DFT results

Within r2SCAN+U, orthorhombic Tm2Mo2O7 (space group No. 36) is found to have a D_calc of 7.70 g/cm^3 and an E_hull (compound itself excluded from the hull) of 185 meV atom⁻¹.
cubic ordered ScSe0.75S0.25 (space group No. 221) was studied in r2SCAN+rVV10, where its D_calc equals 4.77 g/cm^3, its E_hull (compound itself excluded from the hull) equals 67 meV atom⁻¹, its cohesive energy E_c equals 5.38 eV per atom and its density of states at the Fermi level equals 0.57 per eV per atom.
Within r²SCAN, orthorhombic Cu2Pt4SiB2S10 (space group No. 17) is found to have a D_calc of 6.58 g/cm^3, an E_hull (compound itself excluded from the hull) of 32 meV atom⁻¹ and a cohesive energy E_c of 4.57 eV per atom.
Mn3Ni5 (space group Cmmm) was studied in r²SCAN, where its D_calc equals 8.28 g/cm^3, its E_hull (compound itself excluded from the hull) equals 29 meV atom⁻¹, its cohesive energy E_c equals 4.34 eV per atom and its density of states at the Fermi level equals 0.62 per eV per atom.
rhombohedral Na2LiC16Te (space group No. 166) was studied in r²SCAN, where its D_calc equals 2.44 g/cm^3, its E_hull (compound itself excluded from the hull) equals 27 meV atom⁻¹, its cohesive energy E_c equals 6.54 eV per atom and its density of states at the Fermi level equals 0.10 per eV per atom.
Within r²SCAN, PrRe4Si2 (space group Cmmm) is found to have a D_calc of 12.99 g/cm^3 and a density of states at the Fermi level of 0.602 per eV per atom.
Within r²SCAN, monoclinic Y2Zr3Ru2 (space group No. 15) is found to have a D_calc of 6.69 g/cm^3, an E_hull (compound itself excluded from the hull) of 126 meV atom⁻¹, a cohesive energy E_c of 5.70 eV per atom and a density of states at the Fermi level of 1.06 per eV per atom.
Within r²SCAN, cubic LaRhSi (space group No. 198) is found to have a D_calc of 6.86 g/cm^3, a cohesive energy E_c of 5.73 eV per atom and a density of states at the Fermi level of 0.305 per eV per atom.
Within r²SCAN, monoclinic SiO2 (space group No. 4) is found to have a D_calc of 2.04 g/cm^3, an E_hull (compound itself excluded from the hull) of 12 meV atom⁻¹ and a cohesive energy E_c of 6.46 eV per atom. In experiments on SiO2 (amorphous, silica glass), the density is 2.21 g/cm³. In experiments on SiO2 (phase not stated), the cohesive energy is 433 kcal/mol.
Within r²SCAN, tetragonal Sc4TaV3Ir8Sb8 (space group No. 81) is found to have a D_calc of 10.61 g/cm^3, an E_hull (compound itself excluded from the hull) of 2 meV atom⁻¹ and a cohesive energy E_c of 5.64 eV per atom.
Within r2SCAN+rVV10, 2H-NbTe2 (space group P63/mmc) is found to have a D_calc of 7.02 g/cm^3, an E_hull (compound itself excluded from the hull) of -48 meV atom⁻¹, a cohesive energy E_c of 4.47 eV per atom and a density of states at the Fermi level of 0.47 per eV per atom. In the lab, NbTe2 (hexagonal) shows a density of 7.6 g/cm³ (298 K).
Within r2SCAN+rVV10, tetragonal ordered AlSb0.5As0.5 (space group No. 115) is found to have a D_calc of 4.03 g/cm^3, an E_hull (compound itself excluded from the hull) of 37 meV atom⁻¹ and a cohesive energy E_c of 3.72 eV per atom.
In2WO4 (space group Cm) (no spin) was studied in r²SCAN, where its D_calc equals 5.48 g/cm^3 and its cohesive energy E_c equals 5.14 eV per atom.
Within r2SCAN+rVV10, trigonal Rb4Pd (space group No. 164) is found to have a D_calc of 2.28 g/cm^3, an E_hull (compound itself excluded from the hull) of 85 meV atom⁻¹, a cohesive energy E_c of 1.47 eV per atom and a density of states at the Fermi level of 0.67 per eV per atom.
Within r²SCAN, orthorhombic KVWO6 (space group No. 19) is found to have a D_calc of 4.61 g/cm^3, an E_hull (compound itself excluded from the hull) of 17 meV atom⁻¹ and a cohesive energy E_c of 5.81 eV per atom.
Within r²SCAN, monoclinic Ba3LaAlGeO8 (space group No. 7) is found to have a D_calc of 5.71 g/cm^3, an E_hull (compound itself excluded from the hull) of 21 meV atom⁻¹ and a cohesive energy E_c of 5.92 eV per atom.
orthorhombic Ac4AsS3 (space group No. 65) was studied in r²SCAN, where its D_calc equals 7.56 g/cm^3, its E_hull (compound itself excluded from the hull) equals 1 meV atom⁻¹, its cohesive energy E_c equals 5.41 eV per atom and its density of states at the Fermi level equals 0.40 per eV per atom.
Within r2SCAN+rVV10, triclinic ordered CdSn0.25Ge0.5Si0.25As2 (space group No. 1) is found to have a D_calc of 5.49 g/cm^3, an E_hull (compound itself excluded from the hull) of 2 meV atom⁻¹ and a cohesive energy E_c of 3.04 eV per atom.
Mo2Ru (space group I4/mmm) was studied in r²SCAN, where its D_calc equals 10.70 g/cm^3, its E_hull (compound itself excluded from the hull) equals 242 meV atom⁻¹, its cohesive energy E_c equals 5.63 eV per atom and its density of states at the Fermi level equals 1.00 per eV per atom.
hexagonal NaGeSi2As3 (space group No. 173) was studied in r²SCAN, where its D_calc equals 4.05 g/cm^3 and its cohesive energy E_c equals 3.33 eV per atom.
Within r²SCAN, rhombohedral SrAlGeO3(BO3) (space group No. 148) is found to have a D_calc of 4.27 g/cm^3, an E_hull (compound itself excluded from the hull) of 38 meV atom⁻¹ and a cohesive energy E_c of 5.98 eV per atom.
Within r2SCAN+rVV10, 2H-LiNbSe2 (space group No. 194) is found to have a D_calc of 5.96 g/cm^3, an E_hull (compound itself excluded from the hull) of -33 meV atom⁻¹ and a cohesive energy E_c of 4.70 eV per atom.
Within r2SCAN+rVV10, cubic Ba2SbBr (space group No. 227) is found to have a D_calc of 4.71 g/cm^3, an E_hull (compound itself excluded from the hull) of 35 meV atom⁻¹ and a cohesive energy E_c of 3.97 eV per atom.
Within r2SCAN+U, rhombohedral CrVO3 (space group No. 161) is found to have a D_calc of 5.05 g/cm^3 and an E_hull (compound itself excluded from the hull) of 8 meV atom⁻¹.